Calculations on Ti2Mo2CN in Imm2, No. 44 (under biaxial strain of -4.5% in the (100) plane) with r2SCAN yield an electronic DOS in a window of about ±0.2 eV centered on the Fermi energy of 0.676 states/eV per atom, an E_strain of 47.13 meV atom⁻¹ and an average in-plane stress (tensile positive) of -15.57 GPa.
Calculations on tetragonal molybdenum monoboride (uniaxial [001] strain of -4.5%, laterally clamped) with HSE06 yield an electronic DOS in a window of about ±0.2 eV centered on the Fermi energy of 0.264 states/eV per atom, an E_strain of 44.22 meV atom⁻¹ and a uniaxial tensile stress (negative in compression) of -32.88 GPa.
With PBEsol, we obtain for Ag2Cu2Al in Imm2, No. 44 (-2% uniaxial deformation along [100]) an electronic DOS in a window of about ±0.2 eV centered on the Fermi energy of 0.269 states/eV per atom and a uniaxial tensile stress (negative in compression) of -0.783 GPa.
With PBEsol, we obtain for ordered RhIn0.25Al0.75 in P4/mmm, No. 123 an electronic DOS in a window of about ±0.2 eV centered on the Fermi energy of 0.324 states/eV per atom.
Calculations on Zr2IrRu3 in R-3m with LDA (remark: doubtful: the average over energy may be far from the value at the Fermi level itself, and can even change the other way) yield an electronic DOS in a window of about ±0.2 eV centered on the Fermi energy of 1.126 states/eV per atom.
With HSE03, we obtain for Ta2IrAl5 in C2/m, No. 12 an electronic DOS in a window of about ±0.2 eV centered on the Fermi energy of 0.435 states/eV per atom.
With BEEF-vdW, we obtain for Sr2Cu3O5 in Cmmm, No. 65 an electronic DOS in a window of about ±0.2 eV centered on the Fermi energy of 0.321 states/eV per atom.
With PBEsol, we obtain for Ti2TaSn in P4_2/mmc, No. 131 an electronic DOS in a window of about ±0.2 eV centered on the Fermi energy of 1.630 states/eV per atom.
Calculations on quaternary Heusler MnFeCoGa with OFR2 yield an electronic DOS in a window of about ±0.2 eV centered on the Fermi energy of 1.308 states/eV per atom, an average electron speed at the Fermi level of 1.567 10⁵ m/s, a spin polarisation of the electronic states near the Fermi level of -12.22 % and a highest spin moment of any atom of 2.430 μB.
Calculations on Mg5Zr3 in I4/mmm, No. 139 (under biaxial strain of -4.5% in the (001) plane) with WC yield an electronic DOS in a window of about ±0.2 eV centered on the Fermi energy of 0.867 states/eV per atom.
With v2-sregTM, we obtain for TiNi3 in Fm-3m, No. 225 an electronic DOS in a window of about ±0.2 eV centered on the Fermi energy of 0.846 states/eV per atom and an average electron speed at the Fermi level of 2.527 10⁵ m/s.
With PBEsol+SOC, we obtain for B2 NiMn in Pm-3m, No. 221 an electronic DOS in a window of about ±0.2 eV centered on the Fermi energy of 0.766 states/eV per atom, a highest spin moment of any atom of 3.417 μB and a max. abs. orbital moment on a single atom of 0.047 μB.
Calculations on Ni3Sn in P6_3/mmc, No. 194 (+2% uniaxial deformation along [0001]) with HSE06 yield an electronic DOS in a window of about ±0.2 eV centered on the Fermi energy of 0.313 states/eV per atom.
Calculations on In2Se in P-3m1 with r2SCAN yield an electronic DOS in a window of about ±0.2 eV centered on the Fermi energy of 0.290 states/eV per atom.
With r2SCAN, we obtain for ZrRuSi in P-62m an electronic DOS in a window of about ±0.2 eV centered on the Fermi energy of 0.426 states/eV per atom.
Calculations on Hf6InGaN in F-43m, No. 216 with LAK yield an electronic DOS in a window of about ±0.2 eV centered on the Fermi energy of 0.791 states/eV per atom.
Calculations on Mg2LuWO6 in R3 with WC yield an electronic DOS in a window of about ±0.2 eV centered on the Fermi energy of 0.762 states/eV per atom.
With LDA+SOC, we obtain for RuCoAl2 in P4/mmm, No. 123 (in the FeCoAl2 lattice) an electronic DOS in a window of about ±0.2 eV centered on the Fermi energy of 0.593 states/eV per atom and a highest spin moment of any atom of 0.000 μB.
With HSE06, we obtain for AgSc2CSn in P4/mmm, No. 123 an electronic DOS in a window of about ±0.2 eV centered on the Fermi energy of 0.259 states/eV per atom.
Calculations on HfCoGa2 in Cmcm with optB88-vdW yield an electronic DOS in a window of about ±0.2 eV centered on the Fermi energy of 0.461 states/eV per atom.
With PBEsol, we obtain for CaCrF6 in R-3m, No. 166 (in the SrCrF6 lattice) an electronic DOS in a window of about ±0.2 eV centered on the Fermi energy of 0.849 states/eV per atom, a spin polarisation of the electronic states near the Fermi level of 100 % and a highest spin moment of any atom of 1.615 μB.
Calculations on Zr3O in P6_322, No. 182 (pressure: 15 GPa) with PBEsol yield an electronic DOS in a window of about ±0.2 eV centered on the Fermi energy of 0.609 states/eV per atom.
With PBEsol, we obtain for Nb5RuGe2 in P-4m2, No. 115 an electronic DOS in a window of about ±0.2 eV centered on the Fermi energy of 0.458 states/eV per atom, a G_H of 104.8 GPa, a polycrystalline Young's modulus (Hill) of 268.8 GPa, a C11 of 357.1 GPa, a C12 of 122.5 GPa and a C13 of 122.0 GPa.
With MS-PBEl, we obtain for MgHfRh4Zn2 in P4/mmm, No. 123 an electronic DOS in a window of about ±0.2 eV centered on the Fermi energy of 0.317 states/eV per atom.
With OFR2, we obtain for NiAs-type aluminum arsenide (uniaxial [0001] strain of +2%, laterally clamped) an electronic DOS in a window of about ±0.2 eV centered on the Fermi energy of 0.223 states/eV per atom, an average electron speed at the Fermi level of 5.995 10⁵ m/s, an E_strain of 2.811 meV atom⁻¹ and a uniaxial tensile stress (negative in compression) of 2.739 GPa.
Calculations on CuSi in Immm, No. 71 with BEEF-vdW yield an electronic DOS in a window of about ±0.2 eV centered on the Fermi energy of 0.258 states/eV per atom and an average electron speed at the Fermi level of 8.399 10⁵ m/s.
Calculations on Zr2Ir2Cu in C2/c, No. 15 (in the Zr2Co2Cu lattice) with PBEsol yield an electronic DOS in a window of about ±0.2 eV centered on the Fermi energy of 0.778 states/eV per atom.
With BEEF-vdW, we obtain for TiPtCo2 in P2_1/m, No. 11 an electronic DOS in a window of about ±0.2 eV centered on the Fermi energy of 0.959 states/eV per atom, a spin polarisation of the electronic states near the Fermi level of -44.38 % and a highest spin moment of any atom of 1.317 μB.
With r2SCAN, we obtain for U3RuRh2Sn3 in P-6, No. 174 (+1.5% biaxial strain in (0001), no Poisson relaxation) (remark: doubtful) an electronic DOS in a window of about ±0.2 eV centered on the Fermi energy of 0.902 states/eV per atom, a spin polarisation of the electronic states near the Fermi level of 55.79 %, a highest spin moment of any atom of 2.175 μB, an E_strain of 7.532 meV atom⁻¹ and an average in-plane stress (tensile positive) of 3.704 GPa.
With r2SCAN, we obtain for MgSn2Sb2 in Cmc21 an electronic DOS in a window of about ±0.2 eV centered on the Fermi energy of 0.262 states/eV per atom.
With optB86b-vdW, we obtain for Sc5RhAu4 in P4/mmm an electronic DOS in a window of about ±0.2 eV centered on the Fermi energy of 0.754 states/eV per atom.
With HSE06, we obtain for Ba2IrO4 in I4/mmm (-1% biaxial strain in the (001) plane) an electronic DOS in a window of about ±0.2 eV centered on the Fermi energy of 0.313 states/eV per atom.